Calculated properties

Crystal; Case; Functional; Remark; C11 (2D, monolayer) [N/m]; C12 (2D, monolayer) [N/m]
α-In2Se3/α-In2Se3 bilayer (top layer fourfold side down, bottom layer fourfold side up) undergoing interlayer translation from AcBbA BcCaB to AcBbA CaAbC; at +1% biaxial strain, sites lettered from the bottom, anions in capitals; optB86b-vdW; not checked against measurements; 62.8; 23.7